HSE06 run on cubic Y2O3, complex of a native O interstitial and an Al-on-Y substitution (O_i–Al_Y), in its lowest form at each charge (remark: not checked against measurements) finished: relaxation volume for q = -2, E_F at the VBM = 7.0 Å³, defect relaxation volume in charge state -2 at E_F = E_CBM = -2.3 Å³, biaxial strain coefficient of the defect formation energy ((001) plane, tensile positive), lowest value over all orientations, charge state -2, Fermi energy at the valence-band edge = -91 meV/%, (dE_f/dε_∥)_max over orientations, (001) biaxial strain, tension positive, q = -2, E_F = E_VBM = -47 meV/%, rate of change of the formation energy with uniaxial-stress tensile strain along [110], q = -2, Fermi energy at the valence band edge, lowest value over orientations = -97 meV/%, strain coefficient of the formation energy (tension positive) for uniaxial loading along [110] with free lateral relaxation, most positive over orientations, charge -2, Fermi level at E_V = 45 meV/%
HSE06 run on sapphire (Al2O3), complex of a Zn-on-Al substitution and a Zn-on-Al substitution (Zn_Al–Zn_Al), in its lowest form at each charge (remark: not checked against measurements) finished: relaxation volume for q = -1, E_F at the VBM = 10.0 Å³, defect relaxation volume in charge state -1 at E_F = E_CBM = 1.8 Å³
DD-r2SCAN run on 4H-SiC (P63mc, No. 186), complex of a F interstitial defect and a Si-site vacancy (F_i–V_Si), in its lowest form at each charge (remark: the spin is unsure; not checked against measurements) finished: relaxation volume of the defect with charge 0 = 7.3 Å³, dE_f/dε for biaxial strain in the (001) plane, tension positive, q = 0 = -162 meV/%, strain coefficient of the formation energy for uniaxial stress along [100], tension positive, charge state q = 0 = -65 meV/%
DD-r2SCAN run on hexagonal La2O3 (P-3m1, No. 164), complex of a Ge-on-La substitution and a Ge-on-La substitution (Ge_La–Ge_La), in its lowest form at each charge (remark: the pair may not be bound; not checked against measurements) finished: relaxation volume for q = +2, E_F at the VBM = -3.8 Å³, defect relaxation volume in charge state +2 at E_F = E_CBM = -2.8 Å³, rate of change of the formation energy with equibiaxial tensile strain in (001), charge +2, Fermi level at the top of the valence band = 405 meV/%, rate of change of the formation energy with uniaxial-stress tensile strain along [100], q = +2, Fermi energy at the valence band edge, lowest value over orientations = -109 meV/%, strain coefficient of the formation energy (tension positive) for uniaxial loading along [100] with free lateral relaxation, most positive over orientations, charge +2, Fermi level at E_V = 179 meV/%
HSE06 run on diamond cubic Si (Fd-3m), Pt on Si's site next to interstitial H, in its lowest form at each charge (remark: the spin is unsure) finished: relaxation volume for q = -1, E_F at the VBM = 0.6 Å³, defect relaxation volume in charge state -1 at E_F = E_CBM = 3.4 Å³, biaxial strain coefficient of the defect formation energy ((001) plane, tensile positive), lowest value over all orientations, charge state -1, Fermi energy at the valence-band edge = -48 meV/%, (dE_f/dε_∥)_max over orientations, (001) biaxial strain, tension positive, q = -1, E_F = E_VBM = 78 meV/%, rate of change of the formation energy with uniaxial-stress tensile strain along [110], q = -1, Fermi energy at the valence band edge, lowest value over orientations = -58 meV/%, strain coefficient of the formation energy (tension positive) for uniaxial loading along [110] with free lateral relaxation, most positive over orientations, charge -1, Fermi level at E_V = 100 meV/%
DD-r2SCAN run on baddeleyite-type HfO2, complex of a Si-on-Hf substitution and a Ba-on-Hf substitution (Si_Hf–Ba_Hf), in its lowest form at each charge (remark: not checked against measurements) finished: relaxation volume for q = -2, E_F at the VBM = 12.7 Å³, defect relaxation volume in charge state -2 at E_F = E_CBM = 10.2 Å³, rate of change of the formation energy with equibiaxial tensile strain in (001), charge -2, Fermi level at the top of the valence band = -198 meV/%, formation energy strain slope, uniaxial tension ∥ [100], q = -2, E_F − E_VBM = 0 = -172 meV/%
HSE06 run on wurtzite AlN, complex of a Be-on-Al substitution and a B-on-Al substitution (Be_Al–B_Al), in its lowest form at each charge (remark: not checked against measurements) finished: relaxation volume of the defect with charge 0 = -11.4 Å³, dE_f/dε for biaxial strain in the (001) plane, tension positive, q = 0 = 202 meV/%, dE_f/dε for uniaxial stress ∥ [100] (ε > 0 in tension, q = 0, min. over orientations) = 35 meV/%, dE_f/dε for uniaxial stress ∥ [100] (ε > 0 in tension, q = 0, max. over orientations) = 105 meV/%
DD-r2SCAN run on zinc-blende InP (F-43m, No. 216), complex of a C-on-P substitution and a C-on-P substitution (C_P–C_P), in its lowest form at each charge (remark: the pair may not be bound) finished: relaxation volume for q = -2, E_F at the VBM = -42.6 Å³, defect relaxation volume in charge state -2 at E_F = E_CBM = -70.7 Å³, biaxial strain coefficient of the defect formation energy ((001) plane, tensile positive), lowest value over all orientations, charge state -2, Fermi energy at the valence-band edge = 167 meV/%, (dE_f/dε_∥)_max over orientations, (001) biaxial strain, tension positive, q = -2, E_F = E_VBM = 183 meV/%, rate of change of the formation energy with uniaxial-stress tensile strain along [110], q = -2, Fermi energy at the valence band edge, lowest value over orientations = 82 meV/%, strain coefficient of the formation energy (tension positive) for uniaxial loading along [110] with free lateral relaxation, most positive over orientations, charge -2, Fermi level at E_V = 99 meV/%
r2SCAN run on beta-Ga2O3, complex of a S-on-O substitution and a Mg-on-Ga substitution (S_O–Mg_Ga), in its lowest form at each charge (remark: the pair may not be bound; not checked against measurements) finished: relaxation volume for q = -1, E_F at the VBM = 14.0 Å³, defect relaxation volume in charge state -1 at E_F = E_CBM = 6.8 Å³, rate of change of the formation energy with equibiaxial tensile strain in (001), charge -1, Fermi level at the top of the valence band = -148 meV/%, formation energy strain slope, uniaxial tension ∥ [100], q = -1, E_F − E_VBM = 0 = -13 meV/%
HSE06 run on wurtzite GaN (P63mc, No. 186), complex of a N-site vacancy and a Sn-on-Ga substitution (V_N–Sn_Ga), in its lowest form at each charge (remark: not checked against measurements) finished: relaxation volume for q = +1, E_F at the VBM = 5.0 Å³, defect relaxation volume in charge state +1 at E_F = E_CBM = 11.1 Å³, rate of change of the formation energy with equibiaxial tensile strain in (001), charge +1, Fermi level at the top of the valence band = -97 meV/%, rate of change of the formation energy with uniaxial-stress tensile strain along [100], q = +1, Fermi energy at the valence band edge, lowest value over orientations = -73 meV/%, strain coefficient of the formation energy (tension positive) for uniaxial loading along [100] with free lateral relaxation, most positive over orientations, charge +1, Fermi level at E_V = 21 meV/%
r2SCAN run on α-quartz SiO2 (P3221), Sn on Si's site next to interstitial H, in its lowest form at each charge (remark: not checked against measurements) finished: relaxation volume of the defect with charge 0 = 30.1 Å³
HSE06 run on monoclinic ZrO2 (P21/c, No. 14), complex of an Y-on-Zr substitution and a Ta-on-Zr substitution (Y_Zr–Ta_Zr), in its lowest form at each charge (remark: not checked against measurements) finished: relaxation volume of the defect with charge 0 = 2.5 Å³, dE_f/dε for biaxial strain in the (001) plane, tension positive, q = 0 = -31 meV/%, strain coefficient of the formation energy for uniaxial stress along [100], tension positive, charge state q = 0 = -15 meV/%
HSE06 run on zinc-blende GaAs (F-43m, No. 216), complex of a Li interstitial defect and a Ga antisite on the As site (Li_i–Ga_As), in its lowest form at each charge finished: relaxation volume of the defect with charge 0 = 11.7 Å³, minimum dE_f/dε over defect orientations for biaxial tensile strain in the (001) plane, charge state 0 = -74 meV/%, maximum dE_f/dε over defect orientations for biaxial tensile strain in the (001) plane, charge state 0 = -54 meV/%, dE_f/dε for uniaxial stress ∥ [110] (ε > 0 in tension, q = 0, min. over orientations) = -51 meV/%, dE_f/dε for uniaxial stress ∥ [110] (ε > 0 in tension, q = 0, max. over orientations) = -2 meV/%
r2SCAN run on periclase (MgO), complex of a H interstitial defect and a Ti-on-Mg substitution (H_i–Ti_Mg), in its lowest form at each charge (remark: not checked against measurements) finished: relaxation volume of the defect with charge 0 = 8.0 Å³
HSE06 run on cuprite Cu2O, complex of a Zn-on-Cu substitution and a Cl-on-O substitution (Zn_Cu–Cl_O), in its lowest form at each charge (remark: not checked against measurements) finished: relaxation volume of the defect with charge 0 = 7.7 Å³, minimum dE_f/dε over defect orientations for biaxial tensile strain in the (001) plane, charge state 0 = -22 meV/%, maximum dE_f/dε over defect orientations for biaxial tensile strain in the (001) plane, charge state 0 = -14 meV/%, dE_f/dε for uniaxial stress ∥ [110] (ε > 0 in tension, q = 0, min. over orientations) = -59 meV/%, dE_f/dε for uniaxial stress ∥ [110] (ε > 0 in tension, q = 0, max. over orientations) = 44 meV/%
PBEsol run on diamond (C), As interstitial defect (As_i), in the lowest form on its migration path (remark: a rival form or path lies close; the same calculation in r2SCAN missed its lab check) finished: relaxation volume for q = -1, E_F at the VBM = 22.2 Å³, defect relaxation volume in charge state -1 at E_F = E_CBM = 21.4 Å³